Computed values

single Na adatom on the bare Ti termination of TiN(111) by rev-vdW-DF2 => d(ad–Ti), shortest, most stable site 3.29 Å, elevation above the unadsorbed surface's outermost atom at the energetically lowest site 2.78 Å, Bader charge q in the most favorable site 0.70 e, adatom spin moment magnitude (Hirshfeld) at the preferred adsorption site 0.02 μB